AlN in the NaCl (B1) structure containing 4.17% lithium and 8.33% titanium on the metal sites, 0 GPa, Al42Ti4Li2N48 quasirandom supercell, single configuration by r²SCAN+rVV10 (remark: this method missed its lab check) → energy relative to the wurtzite phase 209.7 meV per formula unit
Cu(111) without adsorbates, one impact of a neutral 25 eV H atom, incidence ⊥ surface, two top-layer Cu atoms 0.71 and 1.90 Å off the incident axis, slab T = 0 K, depth from the top host atom (+ below, − above) by r²SCAN molecular dynamics (remark: the total energy wasn't well conserved; one trajectory, not a mean; leaves out the loss to the electrons, which may be larger) → gain in potential energy (at 26.6 fs) -0.41 eV, gain in potential energy (at 67.2 fs) 0.80 eV
amorphous InGaZnO4 surface at a coverage of 6.9 OH per nm², F atom (in F5W; bonded to W; accepting an H bond from O; one of 4 alike) of the adsorbed product of the step O-H* + WF6 → O-WF5* + HF, surface coverage 0.86 nm⁻² by HSE06 ΔSCF on r²SCAN+rVV10 geometries (remark: its lab check passed, but had no case like this; one small patch, and a learned potential made the glass; the surface is metastable, as it has a lower form; the product may have lower forms) → core-level F 1s binding energy (from the vacuum level of the adsorbate-free surface, calibrated to one measured line) 690.04 eV
bare RuAl(110) surface, surface Ru atom (bonded to 6 Al and 4 Ru, and to Br of the adsorbate; 0.1 Å above the adsorbate-free surface's top heavy atom; one of 5 alike) beside reacted TiBr4 (split into Br3Ti (on Al and Ru) and Br (on Ru)), surface coverage 1.00 nm⁻² by RPBE ΔSCF on r²SCAN+rVV10 geometries (remark: its lab check passed, but had no case like this; its calibration, in a metal, may not carry over; other products may be lower) → core-level Ru 3d5/2 binding energy (from the Fermi level, calibrated to one measured line) 278.74 eV
amorphous In-Zn oxide (In:Zn = 5:1), O atom (bonded to 3 In; 2.82 Å from the defect) at an O vacancy (charge +2; the missing O was bonded to 3 In; nearest metals In at 2.0 Å, In at 2.3 Å, In at 2.7 Å, In at 3.2 Å and In at 3.3 Å) by LAK on r²SCAN geometries (remark: such values missed their lab check; a learned potential made the glass; the sign means little, as η is near 1) → quadrupole coupling C_Q of ¹⁷O -2.47 MHz
beta-Ga2O3 in C2/m, C on O's site next to interstitial H, charge +3, at a 3-fold site of O, C1 but nearly Cs symmetry by PBEsol at r²SCAN's lattice → bond length C-H (at the defect) 1.107 Å
a free-standing (101) film of 2 cation layers cut from anatase (I41/amd) TiO2, bare by HSE06 on r²SCAN+rVV10 geometries (remark: not checked against measurements; these methods wrongly put other TiO2 phases below rutile) → energy relative to the bulk rutile (P42/mnm) phase 219.0 meV per cation, energy of the crystal that it was cut from relative to the bulk rutile (P42/mnm) phase -91.7 meV per cation
gas-phase dissociative electron attachment e⁻ + Hf(OMe)3(SMe) → Hf(OMe)3 + SMe⁻ by ωB97M-V//ωB97X-D3(BJ) (remark: not checked against measurements) → thermochemical threshold energy at 0 K 2.10 eV
pair of neutral B and Xe atoms in vacuum, lowest-energy electronic solution found, vs. two non-interacting atoms by scalar-relativistic LDA (remark: not checked against measurements) → interaction energy (2.8 Å apart) -0.247 eV, interaction energy (3 Å apart) -0.225 eV
an O vacancy near the interface of amorphous HfO2 on amorphous In3GaZn2O8, 2.8 Å into the amorphous In3GaZn2O8 from interface 2, total charge +1, reaction: H in the O vacancy → the vacancy + H on a nearby anion by r²SCAN + transition-state theory with a kT/h prefactor (remark: one path at one site in one model; the reactants have a lower arrangement; not checked against measurements) → log10 of the zero-point-corrected forward rate per second (at 125 °C) 0.1, log10 of the zero-point-corrected forward rate per second (at 400 °C) 5.5
WFCl4⁻(g) → WCl4(g) + F⁻(g) by ωB97M-V//ωB97X-D3(BJ) (remark: not checked against measurements) → dissociation energy at 0 K 4.28 eV
atomic nitrogen incorporated interstitially just below the (0001)-oriented Ru surface, most favorable subsurface site in the 2.15–4.3 Å depth range for the most weakly adsorbed atom at a coverage of 5.2 N atoms per nm² (3 per supercell), the rest left on the surface by rev-vdW-DF2 → largest displacement of a host atom (in the cell, from all its N atoms together) 0.20 Å, strain energy of the host lattice (in the cell, from all its N atoms together) 1.41 eV
HfN in Fm-3m, B randomly substituted for N, defect-to-lattice-site ratio 12.0:100, corresponding to 24% of the nitrogen positions by DFT (PBEsol) → density 13.4 g/cm³, volume change from the perfect crystal with as many sites (uncertain by 0.5 points or more) 4.7 %
α-Al2O3 in R-3c, germanium on the aluminum site, -1 charge state, 1 × 10²⁰ defects per cm³, excluding scattering by free carriers, isotropic average by HSE06 (partly with r²SCAN force constants) + T-matrix and Boltzmann transport (remark: the same calculation in r2SCAN missed its lab check on dopants that give free carriers; the defect's scattering is probably a little low) → reduction of the lattice thermal conductivity at 300 K 27 %, added thermal resistivity at 300 K 10 m K/kW
wurtzite GaN in P63mc, As on Ga's site, charge +2 by DFT (PBEsol) → distance from As to N (the 4 nearest N) 1.85 Å, stretching force constant between As and N (the 4 nearest N) 12.2 eV/Å²
the gas-phase dissociative electron attachment e⁻ + OsCp2 → OsCp + Cp⁻ by PBE0-D3(BJ)//ωB97X-D3(BJ) (remark: not checked against measurements; a structure keeps a stray imaginary mode) → thermochemical threshold energy at 0 K 4.92 eV
Mo grown pseudomorphically on Fe(100) by r²SCAN+rVV10 (remark: this method missed its lab check on wetting) → energy per atom to add monolayer 1 from the unstrained bulk metal (negative if it wets) 0.68 eV, energy per atom to add monolayer 2 from the unstrained bulk metal 0.50 eV, energy per atom to add monolayer 3 from the unstrained bulk metal 0.47 eV, change in surface energy from the first monolayer, against the bulk metal 1.35 J/m², binding energy per atom of the first monolayer against free atoms (positive if bound) 5.30 eV, energy per atom to bury the first monolayer under the substrate's top layer 0.05 eV
polar Pca2₁ HfO2 containing Ca on 3.12% of cation sites together with compensating O-site vacancies on 1.56% of O sites, lattice-matched to the polar phase's (001) plane under -2% biaxial strain, own minimum-energy orientation, cation disorder from a single Hf31CaO63 SQS by r²SCAN+rVV10 → mean Bader charge of Ca 1.58 e, mean Bader charge of Hf 2.73 e, mean Bader charge of O -1.37 e
elementary step CH3CH2CH2CH3* + * → CH3CH2CH2CH2* + H* on Rh(211) by r²SCAN+rVV10//rev-vdW-DF2 (remark: the same calculation in rev-vdW-DF2 missed its lab check; the slab's lower magnetic state isn't used) → activation barrier from the adsorbed reactant 0.46 eV, energy of the transition state relative to the gas-phase reactant -0.37 eV
HfF4(100) facet, reaction Hf* + 4 F* + 3 C2H6(g) → Hf vacancy + HfF(C2H5)3(g) + 3 HF(g) at a top Hf atom (originally bonded to 6 F), 1.52 nm² supercell by RPBE//r²SCAN+rVV10 (remark: r2SCAN+rVV10 missed its lab check on which materials etch) → overall reaction energy per atom removed 8.28 eV
AlN(10-10), with one NH2 on each top Al and one H on each top N, after replacing 4.3 NH2 per nm² by Cl, reaction NH2(surface) + HCl(g) → Cl(surface) + NH3(g), 0.93 nm² supercell by RPA@PBEsol//r²SCAN+rVV10 (remark: not checked against measurements) → mean reaction energy (from zero up to this coverage) -0.98 eV
bare TiN(100) surface, surface Ti atom (bonded to 5 N, and to C of the adsorbate; level with the adsorbate-free surface's top heavy atom) beside the adsorbed product of the step Ru(dmbd)(CO)3 → Ru(dmbd)(CO)2* + CO* (dmbd = 2,3-dimethylbutadiene), surface coverage 0.86 nm⁻² by RPBE ΔSCF on r²SCAN+rVV10 geometries (remark: its lab check passed, but had no case like this; the product may have lower forms) → core-level Ti 2p3/2 binding-energy shift (relative to the substrate's own line) -0.03 eV
the gas-phase reaction Ru(dmpd)2 + NH3 → Ru(dmpd)(NH2) + Hdmpd, dmpd: 2,4-dimethylpentadienyl by PBE0-D3(BJ) (remark: not checked against measurements) → reaction enthalpy at 298 K 165.8 kJ/mol, reaction entropy at 298 K and 1 bar 88 J/(mol K)
NTa in P-6m2, self-supporting film (orientation (10-10), thickness 1.78 nm), asymmetric slab of 14 atomic layers, Ta-terminated top surface, T = 300 K, transport along [1-210] by PBEsol + non-self-consistent spin-orbit coupling on rescaled r²SCAN geometries (remark: not checked against measurements) → ballistic conductance per width (Fermi level shifted by -0.2 eV) 10.9 G₀/nm, ballistic conductance per width (Fermi level shifted by -0.1 eV) 11.2 G₀/nm, ballistic conductance per width (Fermi level shifted by +0.1 eV) 7.72 G₀/nm, ballistic conductance per width (Fermi level shifted by +0.2 eV) 7.17 G₀/nm